otherwise clean Si(001)-2×1, with one Sb atom in the nearest like top site that isn't bonded to the site, reaction H* + H* → H2(g) (recombinative desorption) at neighbouring atoms of two dimers in one row (Si-H and Si-H), 2.36 nm² cell by transition-state theory on HSE06-D3(BJ)//r²SCAN+rVV10 (remark: r2SCAN+rVV10 missed its lab check on barriers; a bare dimer is flat rather than buckled in some state) -> log10 of k in 1/s for the activated step at a temperature of 400 °C -2.4, log10 of k in 1/s for the activated step at a temperature of 600 °C 1.4, log10 of k in 1/s for the activated step at a temperature of 800 °C 3.8, log10 of k in 1/s for the activated step at a temperature of 1000 °C 5.4
otherwise clean Si(001)-2×1 with its in-plane lattice constant strained by −1.5%, reaction BH2* → BH* + H* (decomposition of an adsorbed fragment; the group's H moves to a surface Si atom that is three or more bonds from its site, and its B atom bonds to a surface Si atom that is two bonds from its site) at the two atoms of one dimer (Si-BH2 and Si-H), 2.29 nm² simulation cell by transition-state theory on rev-vdW-DF2//r²SCAN+rVV10 (remark: r2SCAN+rVV10 missed its lab check on barriers; a lower path may exist; a state with two lone dangling bonds may have a lower, spin-polarized form; the surface rearranged as it relaxed) -> log k (base 10, s⁻¹) relative to the beginning of the reaction pathway, T = 400 °C 1.5, log k (base 10, s⁻¹) relative to the beginning of the reaction pathway, T = 600 °C 4.3, log k (base 10, s⁻¹) relative to the beginning of the reaction pathway, T = 800 °C 6.1, log k (base 10, s⁻¹) relative to the beginning of the reaction pathway, T = 1000 °C 7.3
hydroxylated monoclinic HfO2(001), with 7.6 bridging OH per nm², reaction O-H* + (O)2HfCl2* → (O)3HfCl* + HCl (later ligand exchange; following O-H* + HfCl4 → O-HfCl3* + HCl and then O-H* + O-HfCl3* → (O)2HfCl2* + HCl; the grafted Hf is bonded to three O of the surface; one surface proton has also moved), 1.06 nm² cell by transition-state theory on r²SCAN+rVV10 (remark: this method missed its lab check on barriers; may be largely strain; the products lie above the transition state; the saddle may be that of another motion) -> log10 of k in 1/s for the activated step at a temperature of 100 °C -5.9, log10 of k in 1/s for the activated step at a temperature of 200 °C -1.6, log10 of k in 1/s for the activated step at a temperature of 300 °C 1.1, log10 of k in 1/s for the activated step at a temperature of 400 °C 3.1
(101) surface of α-cristobalite SiO2 with a single-silanol density of 4.9 nm⁻², etch step (*O)Si(OH)3 + H2O(g) + NH3(g) → *OH + NH3(g) + Si(OH)4(g) (H2O breaking the last Si-O back bond, with NH3 as the proton's relay; once the site has reacted with 2 H2O), lateral cell size: 1.63 nm² by transition-state theory on r²SCAN+rVV10 (remark: this method missed its lab check on barriers; the products lie above the transition state) -> log₁₀[k(25 °C)/s⁻¹] for reaction from the adsorbed complex -6.1, log₁₀[k(250 °C)/s⁻¹] for reaction from the adsorbed complex 1.6, log₁₀[k(600 °C)/s⁻¹] for reaction from the adsorbed complex 5.7
Si0.5Ge0.5(100)-(2×1), with one H on each dimer atom, etch step (*Si)SiF3 + HF(g) + H2O(g) → *SiH + H2O(g) + SiF4(g) (HF breaking the last Si-Si back bond, with H2O as the proton's relay; once the site has reacted with 2 HF), at a site where one Si atom starts bonded to F at 1.58, F at 1.59, F at 1.59, Si at 2.33 Å, 1.22 nm² cell by transition-state theory on RPBE//r²SCAN+rVV10 (remark: r2SCAN+rVV10 missed its lab check on barriers; one random arrangement of the alloy) -> log10 of the rate coefficient in s⁻¹ for crossing the activation barrier from the adsorbed state, 25 °C -15.9
β-Si3N4(0001) with mixed NH2 (6.0 per nm²) and NH (6.0 per nm²) termination, reaction N-SiHCl2* + NH3 → N-SiHCl(NH2)* + HCl (co-reactant's ligand exchange; following N-H* + SiHCl3 → N-SiHCl2* + HCl; the grafted Si is bonded to one NH of the surface), 1.50 nm² simulation cell by transition-state theory on HSE06-D3(BJ)//r²SCAN+rVV10 (remark: r2SCAN+rVV10 missed its lab check on barriers; the products lie above the transition state) -> lg(k/s⁻¹), adsorbed state → TS, at 300 °C 11.2, lg(k/s⁻¹), adsorbed state → TS, at 400 °C 11.6
otherwise clean Si(001)-2×1, with one C atom just under the site, reaction H* + H* → H2(g) (recombinative desorption) at the two atoms of one dimer (Si-H and Si-H), 2.36 nm² cell by transition-state theory on rev-vdW-DF2//r²SCAN+rVV10 (remark: r2SCAN+rVV10 missed its lab check on barriers; a lower path may exist) -> log10 of k in 1/s for the activated step at a temperature of 400 °C -4.5, log10 of k in 1/s for the activated step at a temperature of 600 °C -0.3, log10 of k in 1/s for the activated step at a temperature of 800 °C 2.3, log10 of k in 1/s for the activated step at a temperature of 1000 °C 4.1